At the r2SCAN0 level, Mg2ZnN2 (space group I4/mmm) (-1.2% biaxial strain in the (100) plane) shows a calculated energy band gap of 2.1 eV.

According to HSE06 hybrid DFT, Ga2PSb (space group I-42d) has a density ρ of 5.003 g cm⁻³, a mean nearest-neighbour distance of 2.451 angstrom, a lattice parameter a of 5.805 angstrom, a lattice parameter c of 11.51 angstrom and a mean bond length at the Ga site for 4-fold coordination of 2.513 angstrom.

According to r2SCAN+D3(BJ), Rh$_{3}$Cu$_{2}$In (space group P4/mmm, #123) (same cell size and shape as Rh$_{3}$Zn$_{2}$In) has a calculated energy band gap of 0.0 eV.

According to r2SCAN meta-GGA, Ga$_{2}$BiSbS$_{4}$ (space group P2, #3) has an E$_{form}$ of -0.5 eV per atom.

At the DFT (PBEsol) level, half-Heusler ErPtBi (-2% (001) biaxial strain) (remark: doubtful) shows a D(E) averaged from about 0.2 eV below to about 0.2 eV above E$_{F}$ of 2.731 states/eV per atom and an energy relative to the unstrained structure of 9.184 meV atom⁻¹.

According to PET-OMat-S (machine-learned potential), Mo6GaSb (space group Pm-3) has a lowest optical phonon frequency at Γ (imaginary shown as negative) of 123.5 cm-1.

According to MACE-MPA-0 (machine-learned potential), Y$_{2}$AuO$_{2}$ (space group I4/mmm, #139) has an E$_{form}$ of -2.7 eV per atom.

According to DFT (PBEsol), NaZr2AsTe2 (space group R-3m) has a lowest optical phonon frequency at Γ (imaginary shown as negative) of 78.14 cm-1.

According to SevenNet-l3i5 (machine-learned potential), Ni$_{3}$InC (space group Pm$\bar{3}$m, #221) has a B$_{0}$ of 190 GPa.

According to PET-OMat-S (machine-learned potential), Zn$_{2}$STe (space group P3m1, #156) (remark: without LO-TO splitting) has a highest optical phonon frequency at Γ of 309 cm-1.

At the PET-OMAD-S (machine-learned potential) level, InAlPAs (space group R3m, #160) (at 2 GPa) shows a volume of 23 A^3/atom.

At the r2SCAN meta-GGA level, ZrGaSe (space group P4/nmm, #129) shows a ρ$_{0λ}$ along c of 51.19 10⁻¹⁶ Ω m².